Y4O [Pm-3m, #221], neutral oxygen-site vacancy (V_O), 35-atom supercell by TM -> mean density of states in a window of roughly ±0.4 eV centred on E_F 1.209 states/eV per atom
RuAl3 [P42/mnm, #136], silicon replacing aluminum (Si_Al) (9-fold site), 1 out of 24 by M06-SX -> calculated widest DOS gap near the Fermi level E_F 0.367 eV, calculated electronic gap between occupied and empty levels 0.000 eV
NaAg2TlSe2 [P-3m1, #164], (11-20) slab, thickness t = 6.7 Å by PBEsol -> ionization potential (IP) 4.82 eV
2H-niobium(IV) sulfide, germanium replacing sulfur (Ge_S), 1 out of 16 by rVV10 -> mean density of states in a window of roughly ±0.4 eV centred on E_F 0.575 states/eV per atom
Pt6Ni2Al [C2/m, #12], (001) slab, thickness t = 7.7 Å by PBEsol+DMFT -> largest long-lived d-shell local moment in the paramagnetic state 0.336 Bohr magnetons, maximum equal-time d-shell moment 1.062 Bohr magnetons, mass enhancement factor 1.416
Au2Cu3 [R-3m, #166], neutral gold-site vacancy (V_Au), supercell of 35 atoms, under copper-rich conditions by HSE06 (remark: doubtful: it includes the strain energy of another functional's geometry) -> defect formation enthalpy ΔH_f 1.26 eV
Ti3In [Pm-3m, #221], (111) slab, thickness t = 9.5 Å by r²SCAN -> E_surf 1.75 J/m2
MgCd2SSe2 [P3m1, #156] by PET-OMat-S (machine-learned potential) -> elastic stiffness constant C44 31.16 GPa, Poisson's ratio (Voigt–Reuss–Hill average) 0.281, longitudinal acoustic velocity (polycrystalline average) 4.378 km/s, speed of sound (shear waves, polycrystal) 2.416 km/s, Debye temperature Θ_D from the average sound velocity 286.8 K
hexagonal tantalum heminitride [P-31m, #162], phosphorus replacing nitrogen (P_N) (site 2 of 2), 1 out of 9 by HSE06 -> substitution energy E_sub 2.92 eV
Ba2HgO2Br2 [C2/m, #12], (010) slab, thickness t = 6.4 Å by mBEEF (remark: doubtful: it includes the strain energy of another functional's geometry) -> E_surf 0.46 J/m2
Sn12GeSiO16 [P3m1], neutral Sn interstitial, 30-atom cell, from the pure elements by HSE06 (remark: doubtful: it includes the strain energy of another functional's geometry) -> defect formation enthalpy ΔH_f 2.81 eV
thallium(I) astatide [Fm-3m, #225], (001) slab, thickness t = 7.0 Å by HLE17 (remark: doubtful: the k-points may have missed a band edge, or a crossing of bands) -> electron affinity χ 3.09 eV